Calculated properties

compound & space group & method & bulk modulus [GPa] & expt. \\
\hline
trigonal SnSi₂CGe₂ & #156 & GGA-PBEsol & 91 & - \\
monoclinic MgCd₃S₂Se₂ & #8 & GGA-PBEsol & 55 & - \\
tetragonal barium calcium molybdenum oxide (BaCaMo₂O₈) & #82 & PET-OMat-S (machine-learned potential) & 61 & - \\
monoclinic tantalum niobium nitride (TaNbN₂) & #7 & GGA-PBEsol & 351 & - \\
monoclinic Mg₃ZnSi₄O₁₂ & #5 & SevenNet-0 (machine-learned potential) & 96 & - \\
trigonal Ga₂Al₄PAs₅ & #156 & GGA-PBEsol & 74 & - \\
rhombohedral Cd₃ZnTeS₃ & #160 & PET-MAD-S 1.6+D3(BJ) (machine-learned potential) & 58 & - \\
Sc6TiAlN8 & Fm-3m & MACE-MPA-0 (machine-learned potential) & 226 & - \\
PtBi2 & I4/mmm & PET-MAD-S 1.6 (machine-learned potential) & 43 & - \\
monoclinic TiMoWNiGe₈ & #6 & PET-OMat-S (machine-learned potential) & 111 & - \\
tetragonal intermetallic AgAu & #123 & GGA-PBE & 110 & - \\
monoclinic nickel aluminum antimonide (Ni₃Al₂Sb₂) & #8 & PET-OMat-S (machine-learned potential) & 114 & - \\
face-centered cubic Cd & - & GGA-PBE & 48 & Cd (P63/mmc): bulk modulus 47.7 GPa \\
monoclinic In₅As₃Sb₂ & #8 & SevenNet-l3i5 (machine-learned potential) & 42 & - \\
triclinic Zr₂SnSiO₈ & #2 & MACE-MPA-0 (machine-learned potential) & 197 & - \\
Ti3NbN4 & I4/mmm & PET-OMat-S (machine-learned potential) & 276 & - \\